Q: What does r²SCAN ΔSCF on r²SCAN+rVV10 geometries give for a surface Co atom (bonded to H and 9 Co; level with the adsorbate-free surface's top heavy atom; one of 2 alike) beside the adsorbed product of the step BH3 → BH2* + H* on adsorbate-free Co (0001) facet (adsorption density 1.19 nm⁻²) (remark: its lab check passed, but had no case like this; its calibration, in a metal, may not carry over; the product may have lower forms; about the mean of a spin-split line)?
A: The E_B(Co 2p3/2) (E_F = 0, calibrated to one experimental line) is 778.37 eV.